Calculated properties

* Rh3Pd2 in #166: r2SCAN+rVV10 volumetric mass density 12.36 g/cm³, formation energy with respect to competing phases 30 meV per atom, E_coh per atom 5.24 eV per atom, density of states at the Fermi level 1.29 per eV per atom